Simulation summary

Crystal; Symmetry; System; Theory; Remark; ¹³⁹La Fermi contact hyperfine coupling [MHz]; Anisotropic HF constant b of ¹³⁹La (defined by A∥ = a + 2b) [MHz]
polar orthorhombic HfO2; Pca2_1; zirconium–lanthanum complex (Zr_Hf–La_Hf), charge 0, spin 1/2, about C1 symmetry, nucleus: La with 8 O at 2.29 to 2.97 Å, part of the defect, 2.32 Å from the atom with the most spin; r2SCAN on HSE06 geometries; "a lower, rearranged state exists; the electron may be partly the host's own; the isotropic part lacks core polarization"; 128; 53.4
hexagonal La2O3; P-3m1; N on O's site next to Si on La's site, charge +3, spin 1/2, on the O site with 4 La at a mean 2.39 Å, about C1 symmetry, nucleus: La with 6 O at 2.30 to 2.71 Å and 1 N at 2.71 Å, 2.71 Å from the atom with the most spin; DD-PBE0 on HSE06 geometries; the isotropic part lacks core polarization; -9.12; 2.81